Computed values

## amorphous SiO2 with a surface OH density of 4.1 nm⁻², band of the bend of OH bonded to Si (mixed with the motion of the slab's own bonds; the lower in wavenumber of 2 such; one mode per cell) at the reacting site before the step O-H* + Si2Cl6 → O-Si(SiCl3)Cl2* + HCl (SiCl3 = trichlorosilyl), 1.5 nm² surface cell
rev-vdW-DF2 results
remark: not checked against measurements; one small patch, and a learned potential made the glass; less sure, as it couples to atoms that were held
IR intensity per cell with the field normal to the surface: 20 km/mol